PBEsol ΔSCF on r²SCAN+rVV10 geometries predicts that a C atom (bonded to 3 H and N) of intact adsorbed HNEtMe on bare NiSi(010), in the setting Pnma, whose b is the shortest axis (coverage 0.89 per nm²) (remark: not checked against measurements; the thin slab distorts; the surface is metastable, as it has a lower form) has a core-level C 1s binding-energy shift (relative to C bonded to 3 H and N in gaseous HNEtMe, after adding the adsorbate-free surface's work function) of -0.27 eV.
r²SCAN ΔSCF on r²SCAN+rVV10 geometries gives a C atom (in C5H6F3O2; bonded to 3 H and C) of reacted trifluoroacetylacetone (enol) (turned into C5H6F3O2 (with H from the slab, on Si)) on Si(100)-(2×1):H with H–Si–Si–H dimers (surface coverage 0.85 nm⁻²) (remark: not checked against measurements; other products may be lower) a core-level C 1s binding-energy shift (relative to C bonded to 3 H and C in gaseous Htfac) of -1.75 eV, an initial-state part of the C 1s shift (relative to C bonded to 3 H and C in gaseous Htfac) of -0.82 eV and a final-state (screening) part of the C 1s shift (relative to C bonded to 3 H and C in gaseous Htfac) of -0.93 eV.
HSE06 ΔSCF on r²SCAN+rVV10 geometries gives a C atom (in a molecule with no bond to the surface; bonded to O and 2 C; one of 2 alike) of intact adsorbed acetylacetone (enol) on (101) surface of α-cristobalite SiO2 with a single-silanol density of 4.9 nm⁻² (surface coverage 0.61 nm⁻²) (remark: not checked against measurements) a C 1s core-level shift relative to C bonded to O and 2 C in gas-phase Hacac (heavy-atom neighbors at 1.25, 1.43 and 1.50 Å) of 0.33 eV.
PBEsol ΔSCF on r²SCAN+rVV10 geometries gives a C atom (in C9H15Pt; bonded to 3 C and Pt, and to Ru of the surface) of the adsorbed product of the step Pt(MeCp)Me3 → C9H15Pt* + H* (Pt(MeCp)Me3 dissociates at a C-H bond of the ring's methyl) on (2×2)-O_hcp/Ru(0001) at θ_O = 0.25 (surface coverage 0.99 nm⁻²) (remark: not checked against measurements; the product may have lower forms) a core-level C 1s binding-energy shift (relative to C bonded to 3 C and Pt in gaseous Pt(MeCp)Me3, after adding the adsorbate-free surface's work function) of -0.45 eV.